DFT results

formula; system; theory; remark; result
amorphous indium gallium zinc oxide with an atomic ratio of In:Ga:Zn = 1:4:1; "O atom (neighbours Ga at 1.85 Å (which has 4 O), Ga at 1.90 Å (3 O), In at 2.14 Å (6 O); 2.48 Å from the defect) at an O vacancy with one H 2.3 Å away (charge 0; as H on metal; the missing O was bonded to 1 In and 2 Ga; the metals nearest to the vacant site are Ga at 1.7 Å, Ga at 2.0 Å, In at 2.2 Å, Zn at 3.1 Å and Ga at 3.2 Å)"; HSE06 on r²SCAN geometries; "a learned potential made the glass; this form is never the stable one in HSE06"; "net s spin on the atom (in its PAW sphere) 0.004 electrons; net p spin on the atom (in its PAW sphere) 0.039 electrons"
amorphous indium gallium zinc oxide with an atomic ratio of In:Ga:Zn = 5:1:6; "In atom (neighbours O at 2.04, 2.08, 2.14, 2.20 and 2.27 Å; nearest metal Zn at 3.19 Å; 5.29 Å from the defect) at an O vacancy (charge +1; the missing O was bonded to 2 In and 2 Zn; nearest metals Zn at 2.1 Å, In at 2.1 Å, Zn at 2.2 Å, In at 2.3 Å and Ga at 3.7 Å)"; r2SCAN; "a learned potential made the glass; the structure isn't a minimum in HSE06; it may ionize in a larger cell; this form is never the stable one in HSE06"; "net s spin on the atom (in its PAW sphere) 0.003 electrons; net p spin on the atom (in its PAW sphere) 0.001 electrons; net d spin on the atom (in its PAW sphere) 0.000 electrons"
amorphous InGaZnO4 (cooled at 3 K/ps); "Ga atom (neighbours O at 1.85, 1.92 and 1.94 Å; nearest metal Ga at 2.99 Å; 3.69 Å from the defect) with the most spin in its sphere at an O vacancy holding one H (charge 0; as H on metal; the missing O was bonded to 1 In and 2 Ga; nearest metals Ga at 1.8 Å, Ga at 2.2 Å, In at 2.4 Å, In at 3.2 Å and In at 3.7 Å)"; HSE06 on r²SCAN geometries; "a learned potential made the glass; it may ionize in a larger cell; this form is never the stable one in HSE06"; "net s spin on the atom (in its PAW sphere) 0.210 electrons; net p spin on the atom (in its PAW sphere) 0.106 electrons; net d spin on the atom (in its PAW sphere) 0.004 electrons"
a-GaZnO (Ga:Zn = 1:2); "H atom (neighbours Ga at 1.64 Å (which has 4 O), Zn at 1.73 Å (4 O); nearest O at 2.48 and 2.54 Å) at an O vacancy with one H 2.9 Å away (charge 0; as H on metal; the missing O was bonded to 1 Ga and 3 Zn; the metals nearest to the vacant site are Zn at 1.7 Å, Zn at 1.9 Å, Ga at 3.4 Å, Zn at 3.4 Å and Ga at 3.6 Å)"; LAK on r²SCAN geometries; "a learned potential made the glass; this form is never the stable one in HSE06"; net s spin on the atom (in its PAW sphere) 0.003 electrons
a-InZnO (In:Zn = 5:1); "H atom (neighbours Zn at 1.79 Å (which has 4 O), In at 2.03 Å (4 O); nearest O at 2.67 and 2.70 Å) at an O vacancy with one H 2.6 Å away (charge 0; as H on metal; the missing O was bonded to 3 In; the metals nearest to the vacant site are In at 2.0 Å, In at 2.1 Å, In at 2.3 Å, Zn at 3.3 Å and Zn at 3.3 Å)"; LAK on r²SCAN geometries; "a learned potential made the glass; it may ionize in a larger cell; this form is never the stable one in HSE06"; net s spin on the atom (in its PAW sphere) 0.009 electrons